Computed values

crystal  space group  case  method  remark  result
otherwise H-covered Si(001)-2×1, with one Ga atom just under the site  -  reaction Si2H6(g) → SiH3* + SiH3* (dissociative adsorption) at the two atoms of one dimer (bare Si and bare Si), 2.36 nm² cell  rev-vdW-DF2//r²SCAN+rVV10  r2SCAN+rVV10 missed its lab check on barriers  activation barrier relative to the adsorbed state 0.48 eV; ETS relative to separated reactants 0.05 eV; reverse barrier 1.95 eV; overall kinetic barrier (largest cumulative energy climb between any state and a later one) 0.48 eV
gaseous Zr(CH2Ph)Cl3  -  name: (benzyl)trichlorozirconium  ωB97M-V without VV10//ωB97X-D3(BJ)  -  permanent electric dipole moment 4.02 D
β-Si3N4  P63/m  vacancy of N next to a vacancy of Si, charge +1, spin 1, on the N site with 3 Si at a mean 1.73 Å, about C1 symmetry, nucleus: Si with 4 N at 1.69 to 1.74 Å, 1.69 Å from the atom with the most spin  DD-PBE0 on HSE06 geometries  -  site spin magnetisation (Voronoi-cell integration) 0.013 electrons
Cu (copper)  Fm-3m, #225  decohesion at a (111) layer of hafnium atoms substituting for copper, 1 Hf per 4 primitive in-plane unit cells (planar density 4.52 × 10¹⁴ cm⁻²), electrically neutral cell, fracture plane between layers initially 2.06 Å apart  r²SCAN+rVV10 on r²SCAN geometries  not checked against measurements  relaxed work of separation W_sep (both surfaces combined) 3.35 J m-2
Pca21-phase ZrO2 doped with 6.25% Gd and 3.12% Ge (cation-site basis) and containing 1.56% compensating O vacancies (O-site basis)  -  σ = 0, single SQS configuration, Zr29Gd2GeO63  HSE06 hybrid DFT  not checked against measurements; 4f levels left out  calculated Eg (counting any defect levels) 5.24 eV
gaseous SnHBr2⁺  -  singlet, cation of: dibromohydridotin  ωB97X-D3(BJ)  -  Hirshfeld charge on Sn 0.80 e; Hirshfeld charge on H 0.04 e; Hirshfeld charge on each Br atom 0.08 e
Ru on Ta's site in amorphous Ta39Al14N47  -  mean over sites  r2SCAN meta-GGA  a learned potential made the glass  atoms-in-molecules (AIM) charge on Ru 0.16 e; atomic volume of Ru from Bader analysis 16.8 Å³; magnetic moment on Ru 0.0 Bohr magnetons; d_min(Ru–X), X = any neighbouring atom 2.07 Å
amorphous multicomponent oxide with In, Ga and Zn cations in a mole ratio of 3:1:2  -  O atom (neighbours Ga at 1.88 Å (which has 3 O), Zn at 1.96 Å (4 O), In at 2.24 Å (5 O), Zn at 2.31 Å (4 O); 2.24 Å from the defect) at an O vacancy (charge 0; the missing O was bonded to 2 In, 1 Ga and 1 Zn; nearest metals Ga at 1.5 Å, In at 1.9 Å, Zn at 2.0 Å, In at 2.6 Å and Ga at 3.0 Å)  r²SCAN ΔSCF  not checked against measurements; a learned potential made the glass  core-electron binding energy shift ΔCEBE of O 1s from the O mean in the defect-free film 0.03 eV
isolated slab with 3 metal-atom layers built from bulk P21/c ZrO2 in the (-111) orientation  -  H2O adsorbed on both faces, 4 per 44 Å² on each  LDA on r²SCAN+rVV10 geometries  not checked against measurements; some molecules are loosely bound and turn easily; sensitive to the arrangement of H  magnitude of the vacuum-level step across the film 0.94 eV
hcp Ru twin boundary with twin plane (31-43)  -  -  LAK + Landauer transport  the same calculation in r2SCAN missed its lab check  ASR (area-specific resistance) 0.604 fΩ m²; ⟨R⟩, average electron reflection probability 49.3 %; ballistic Landauer conductance per unit area 0.8166 ×10¹⁵ S/m²
the gas-phase dissociation Rh(SiH3) → Rh + SiH3  -  -  B2GP-PLYP-D3(BJ)//ωB97X-D3(BJ)  not checked against measurements; a ground state's spin is unsure; an atom's spin-orbit lowering may be too small  bond strength (BDE, 0 K) 2.83 eV
polar o-phase ZrO2 (Pca2_1) doped with Ca on 3.12% of cation sites, with 1.56% of the O sites vacant for charge compensation and a further 1.56% vacant uncompensated  -  σ = 0, single SQS configuration, Zr31CaO62  HSE06 hybrid DFT  not checked against measurements  bulk modulus (Voigt–Reuss–Hill average) 203 GPa; G_VRH 99 GPa
gas-phase reaction RhCp(CO)(N2) → RhCp(N2) + CO  -  -  a collision-limit estimate on ωB97M-V//PBE0-D3(BJ)  not checked against measurements  log10(k∞,max/s⁻¹) at 200 °C -3.0; log10(k∞,max/s⁻¹) at 300 °C 0.8; log10(k∞,max/s⁻¹) at 400 °C 3.4
amorphous SiO2 with 4.1 OH per nm²  -  band of the antisymmetric deformation of CH3 bonded to O (4 modes per cell) at the reacting site after the step O-H* + Si(nPr)(OMe)3 → O-Si(nPr)(OMe)2* + MeOH, 1.5 nm² cell  r²SCAN+rVV10  such values missed their lab check in r2SCAN+rVV10; one small patch, and a learned potential made the glass; the product may have lower forms  intensity-weighted harmonic frequency ΣI_iω_i/ΣI_i 1493 cm^-1; harmonic frequency with H replaced by D 1075 cm^-1
amorphous InGaZnO4 cooled from the melt at 270 K/ps  -  Zn atom (bonded to 4 O; 3.73 Å from the defect) at an O vacancy holding two H (charge 0; as two H on metals; the missing O was bonded to 2 Ga and 1 Zn; nearest metals Zn at 1.8 Å, Ga at 2.0 Å, Ga at 2.2 Å, In at 3.6 Å and Zn at 3.7 Å)  r2SCAN meta-GGA  not checked against measurements; a learned potential made the glass; includes a lasting rearrangement of the glass; with the core hole its sign may differ  initial-state zinc 1s core-electron binding energy minus its mean value in the film without defects 0.14 eV; initial-state zinc 1s core-electron binding energy minus that of the same atom without the defect -0.08 eV
HfO2(-111) (monoclinic, hydroxylated, 2.3 terminal OH nm⁻² + 2.3 bridging OH nm⁻²)  -  O atom (bonded to C and Si; accepting an H bond from O) of intact adsorbed Si(nPr)(OMe)3, coverage 0.76 × 10¹⁴ cm⁻²  r²SCAN ΔSCF on r²SCAN+rVV10 geometries  not checked against measurements  core-level O 1s binding-energy shift (relative to O bonded to C and Si in gaseous Si(nPr)(OMe)3) -0.52 eV; initial-state part of the O 1s shift (relative to O bonded to C and Si in gaseous Si(nPr)(OMe)3) 0.67 eV; final-state (screening) part of the O 1s shift (relative to O bonded to C and Si in gaseous Si(nPr)(OMe)3) -1.19 eV
isolated slab with 4 metal-atom layers built from bulk P21/c Hf0.5Zr0.5O2 in the (001) orientation  -  Hf and Zr planes interleaved one by one, at the film's relaxed in-plane lattice constants, as-cut reference areas, both faces bare  LDA on r²SCAN+rVV10 geometries  not checked against measurements; the film left that phase as it relaxed, and what it became depends on the search  surface excess energy per unit area relative to the parent crystal, averaged over both sides 1.251 J m-2; energy with respect to the bulk monoclinic (P21/c) phase 519.5 meV per cation; magnitude of the vacuum-level step across the film 0.00 eV
bare W(110)  -  reaction HfCp(NMe2)3 → Hf(C5H5)(NMe2)2* + NMe2* (HfCp(NMe2)3 = (cyclopentadienyl)tris(dimethylamido)hafnium) at a full inhibitor layer of butyl(dimethylamino)dimethylsilane (bound by SiMe2(nBu)(NMe2) → SiC8H20N* + ½ H2; 2.0 per nm²), 1.48 nm² cell, gas at 10 Pa  transition-state theory on rev-vdW-DF2//r²SCAN+rVV10  not checked against measurements; from a constrained structure, not a true saddle; with estimated vibrations  decadic logarithm of the rate coefficient in s⁻¹ for reaction out of the adsorbed state at 250 °C -34.2
reaction CN* → C* + N* on Ir(111) precovered with 7.8 CH per nm²  -  1.03 nm² surface supercell  optB88-vdW//rev-vdW-DF2  not checked against measurements  energy of reaction with all species adsorbed separately 1.38 eV
one C atom filling a single Si vacancy 2.1 Å beneath the Sc-terminated (010) facet of ScSi  -  axes c < a < b  r²SCAN+rVV10 on rescaled rev-vdW-DF2 geometries  the same calculation in rev-vdW-DF2 missed its lab check on pure metals; reference state: run without spin, though it may be magnetic  segregation energy ΔE_seg referenced to a like site 5.4 Å beneath the surface (negative values favour this site) 0.00 eV
amorphous indium zinc oxide with an atomic In:Zn ratio of 1:5  -  In atom (bonded to 6 O; 3.80 Å from the defect) at an O vacancy (charge +2; the missing O was bonded to 3 In; nearest metals In at 2.1 Å, In at 2.3 Å, In at 2.9 Å, Zn at 2.9 Å and Zn at 3.1 Å)  r2SCAN meta-GGA  not checked against measurements; a learned potential made the glass; includes a lasting rearrangement of the glass; without the cell's charged background, about 0.2 eV higher per unit of positive charge; with the core hole its sign may differ  initial-state indium 1s core-electron binding energy minus its mean value in the film without defects -0.50 eV; initial-state indium 1s core-electron binding energy minus that of the same atom without the defect -0.23 eV
A15 Mo3Al  Pm-3n, #223  -  RPBE  not checked against measurements  ρ₀λ figure of merit in the constant-mean-free-path approximation 14.6 ×10⁻¹⁶ Ω m²
Lu4PdGa12  Im-3m  r2SCAN structure  LAK + Boltzmann transport with a constant mean free path  not checked against measurements  orbital MR (B ⊥ I, Bλ = 100 T nm, three-axis average) 9.1 %; orbital MR (B ⊥ I, Bλ = 1000 T nm, three-axis average) 250 %; longitudinal orbital magnetoresistance Δρ/ρ at Bℓ = 100 T nm, averaged over three axes 5.2 %; longitudinal orbital magnetoresistance Δρ/ρ at Bℓ = 1000 T nm, averaged over three axes 36 %
gaseous PtCl  -  name: platinum monochloride  binary-encounter-Bethe (BEB) theory on Hartree-Fock orbitals with an ωB97M-V threshold  not checked against measurements; Hartree-Fock's electronic state may differ from DFT's  total ionisation cross section σ_ion for 70 eV electrons 10.0 Å²; total ionisation cross section σ_ion for 100 eV electrons 9.67 Å²; total ionisation cross section σ_ion for 200 eV electrons 7.69 Å²; total ionisation cross section σ_ion for 500 eV electrons 4.54 Å²; total ionisation cross section σ_ion for 1000 eV electrons 2.76 Å²
beta-Ga2O3  C2/m  Fe on Ga's site next to interstitial H, charge +1, spin 5/2, on the Ga site with 6 O at a mean 2.00 Å, about Cs symmetry, nucleus: O with 3 Ga at 1.86 to 2.08 Å and 1 Fe at 2.13 Å, 2.13 Å from the atom with the most spin, mean of 2 alike  DD-PBE0 on HSE06 geometries  -  ¹⁷O isotropic hyperfine coupling constant -9.39 MHz; ¹⁷O anisotropic HFCC A_aniso (A∥ = A_iso + 2A_aniso) -2.54 MHz; e²qQ/h for ¹⁷O -2.64 MHz; site spin magnetisation (Voronoi-cell integration) 0.069 electrons
As_S defect in a free-standing 2H-MoS2 monolayer  -  -  r²SCAN+rVV10  -  equilibrium charge state at midgap -1 e
amorphous multicomponent oxide with In, Ga and Zn cations in a mole ratio of 2:1:2  -  O atom (neighbours Ga at 1.85 Å (which has 4 O), Zn at 1.93 Å (4 O), Zn at 2.05 Å (4 O), Zn at 2.12 Å (4 O); 3.62 Å from the defect) at an O vacancy holding one H (charge +1; as H on metal; the missing O was bonded to 1 In, 1 Ga and 1 Zn; nearest metals Ga at 1.6 Å, Zn at 2.0 Å, In at 2.4 Å, Zn at 3.5 Å and Zn at 3.7 Å)  r2SCAN meta-GGA  such values missed their lab check; a learned potential made the glass  C_Q (e²qQ/h) of ¹⁷O -3.17 MHz; quadrupole asymmetry parameter η 0.16
H-covered GaN(0001)  -  reaction H* + H* → H2(g) (recombinative desorption) at two neighbouring top atoms (In-H and Ga-H), H on three top atoms in four, 1.05 nm² cell  transition-state theory on HSE06-D3(BJ)//r²SCAN+rVV10  r2SCAN+rVV10 missed its lab check on barriers; the products lie above the transition state  base-10 logarithm of the barrier-crossing rate constant in s⁻¹ at 700 °C 4.9; base-10 logarithm of the barrier-crossing rate constant in s⁻¹ at 900 °C 6.3; base-10 logarithm of the barrier-crossing rate constant in s⁻¹ at 1100 °C 7.3
elementary step CCC* → C2* + C* on the Al-terminated (110) surface of γ-phase TiAl  -  -  optB88-vdW//rev-vdW-DF2  the same calculation in rev-vdW-DF2 missed its lab check; the surface itself rearranges; a much lower path may exist  reaction barrier measured from the adsorbed reactant 1.48 eV
bond scission in a free As(CF3)3 molecule to form As(CF3)2 and CF3  -  -  PBE0-D3(BJ)//ωB97X-D3(BJ)  not checked against measurements  bond strength (BDE, 0 K) 2.47 eV
interstitial Ru in amorphous Ta4N  -  seeded in the largest open-volume sites and relaxed, site-averaged  r2SCAN meta-GGA  a learned potential made the glass  net Bader charge on Ru in the relaxed resting position -1.52 e; Ru Bader volume at the local minimum 19.5 Å³; μ(Ru) at the equilibrium site 0.0 Bohr magnetons; equilibrium distance between Ru and the closest atom 2.44 Å
ZnEt2 adsorbed on bare CoSi2(111), ending in a Si-Co-Si trilayer  -  coverage 0.91 per nm², reacted: split into ZnC2H5 (on Co and Si) and C2H5 (on Si), 1 Zn-C bond opened  vdW-DF2  not checked against measurements  reactive adsorption energy relative to the gas-phase molecule (negative = exothermic) -1.78 eV